First-principles data

Q: What does TASK give for Li3AsS3Te (R3m)?
A: The average electron effective mass is 0.81 m_e.

Q: What does r²SCAN give for triclinic ZnBiAlSeTe3 (P1)?
A: The average electron effective mass is 0.30 m_e.